compound  symmetry  case  theory  result  measured
Pb3ZrTi2O9  Pmm2, #25  -  DFT (r2SCAN)  lowest optical phonon at the zone centre (negative if imaginary) 43.02 cm⁻¹; mean electronic relative permittivity 5.838; long-wavelength refractive index (mean over directions) 2.416  -
In2B2P3As  Pmm2, #25  ε_biax = -1.5% in the (100) plane  DFT (PBEsol)  density of states within about 0.2 eV of the Fermi level 0.052 states/eV per atom; energy relative to the unstrained cell 5.179 meV/atom; mean in-plane stress, positive in tension -3.127 GPa  -
zinc-blende AlAs  F-43m  +1.5% uniaxial strain along [111]  DFT (PBE)  mean electron mass 0.33 electron masses  unstrained AlAs (zinc blende, F-43m): electron mass 0.71 m_e (density-of-states)
NbSiC2  P6_3mc, #186  -  rVV10  density of states within about 0.2 eV of the Fermi level 0.432 states/eV per atom  -